Simulation summary

- ordered AlP0.5As0.5 [R3m], -3.6% (11-20) biaxial strain: PBEsol total (electronic + ionic) dielectric constant 11
- PbSb2O6-type CaSb2O6 [P-31m]: PBEsol total (electronic + ionic) dielectric constant 9
- LuRbS2 [R-3m], same cell size and shape as CsLuS2: PBE total (electronic + ionic) dielectric constant 14
- tetragonal barium dioxide [I4/mmm]: PBE+D3(BJ) total (electronic + ionic) dielectric constant 16; vs measured: static permittivity 10.7 (298 K, at 2 MHz)
- Y2ScInN4 [P2/m]: PBEsol (remark: doubtful) total (electronic + ionic) dielectric constant 63
- TiSi2C3 [I-4m2], +2% (001) biaxial strain: PBE (remark: doubtful) total (electronic + ionic) dielectric constant 16
- MgGeNP [P3m1], -1% strain applied along the [11-20] axis: PBEsol total (electronic + ionic) dielectric constant 11
- TiBi2PbO6 [R3], +2% (0001) biaxial strain: PBEsol total (electronic + ionic) dielectric constant 53
- alpha-beryllium dibromide, under uniaxial strain of -3.6% in the [001] direction, other dimensions fixed: PBE+D3(BJ) total (electronic + ionic) dielectric constant 4
- LiBF4 [Cmcm]: PBEsol total (electronic + ionic) dielectric constant 5
- 3R-WS2 [R3m], -2.25% biaxial strain in the (0001) plane, other dimensions held: PBE+D3(BJ) total (electronic + ionic) dielectric constant 12
- dipotassium selenide (K2Se) [Fm-3m], same cell size and shape as K2Te: PBE total (electronic + ionic) dielectric constant 10